DFT results

formula  symmetry  case  method  formation energy E_f [eV]
TlK2Cl3  Immm, no. 71  neutral K_Tl, 30-atom supercell, referenced to the pure elements  r2SCAN+rVV10  -2.2